Calculated properties

Within rSCAN, ordered FeSe<sub>0.5</sub>Te<sub>0.5</sub> in P-6m2, #187 is found to have a density of states within about 0.2 eV of the Fermi level of 0.823 states/eV per atom, a spin polarisation near the Fermi level of -43.00 % and a largest spin moment on one atom of 2.349 μB.
NbOSe in Cmmm was studied in WC, where its density of states within about 0.2 eV of the Fermi level equals 0.555 states/eV per atom.
Pt<sub>2</sub>NiCu<sub>3</sub> in P-3m1, #164 (biaxially strained by +2% in the (0001) plane, cell otherwise fixed) was studied in DFT (PBEsol), where its density of states within about 0.2 eV of the Fermi level equals 0.897 states/eV per atom, its spin polarisation near the Fermi level equals -52.57 % and its largest spin moment on one atom equals 0.764 μB.
Within LAK, Zr<sub>2</sub>CN in R-3m, #166 is found to have a density of states within about 0.2 eV of the Fermi level of 0.232 states/eV per atom and a mean Fermi velocity of 8.770 10⁵ m/s.